Calculated properties

compound & symmetry & functional & result \\
\hline
Rb4CeAc3S8 & R-3m, No. 166 & r²SCAN+rVV10 & m*_DOS (electrons) 11 m₀; effective density of states for electrons at T = 300 K 8.8e+20 per cm³; energy offset of the next same-spin conduction band 0.01 eV; absolute energy difference between the majority- and minority-spin conduction band edges 0.11 eV; hole DOS effective mass 16 m₀; valence band effective density of states Nv at 300 K 1.6e+21 per cm³ \\
YRhPt2Ge2 & P-3m1 & DFT-r2SCAN & unscreened free-electron (Drude) plasma energy 5.29 eV; lowest of the three principal unscreened plasma energies 3.03 eV; lowest plasmon frequency 14.93 eV; plasmonic quality factor −ε1/ε2 at 633 nm 0.35; αs (opaque sample) 41 %; luminous transmittance of a 10 nm thick film 34 % \\
HoNi4Cd & F-43m, No. 216 & DFT-r2SCAN & CIE L* 82; CIELAB a* 0.00; CIE b* 14; C* 14 \\
Cs2Cu2P6O18·8H2O & P-1, No. 2 & DFT-r2SCAN & a-axis electron effective mass 3.7 m₀ \\
Gd3RhAu2In3 & P-62m & DFT-r2SCAN & plasma frequency 2.46 eV; Fermi velocity vF (rms) 3.03 ×10⁵ m/s; ρ0λ product 27.5 ×10⁻¹⁶ Ω m²; minimum plasma frequency 2.15 eV; largest principal value of ωp 2.97 eV; ρλ product along the best axis 18.1 ×10⁻¹⁶ Ω m² \\
Ti4OTe9I4 & C2/c & r²SCAN+rVV10 shifted to the HSE06 gap & refractive index in the long-wavelength limit 3.16; ε_inf 9.99; 589 nm refractive index 3.46; long-wavelength refractive-index anisotropy 0.334; Δn at 589 nm 0.404; direct absorption onset at α = 1 μm⁻¹ 1.36 eV \\
CaCu8Zn4 & I4/mmm, No. 139 & DFT-r2SCAN & orbital-resolved DOS at EF for Ca 3d (eV⁻¹ per Ca atom) 0.45; orbital-resolved DOS at EF for Cu 3d (eV⁻¹ per Cu atom) 0.089; orbital-resolved DOS at EF for Zn 3d (eV⁻¹ per Zn atom) 0.009 \\
BaMg2(BO3)2 & P-1, No. 2 & r²SCAN shifted to the HSE06 gap & refractive index in the long-wavelength limit 1.60; ε_inf 2.56; 589 nm refractive index 1.61; long-wavelength refractive-index anisotropy 0.049; Δn at 589 nm 0.051; Abbe number 62 \\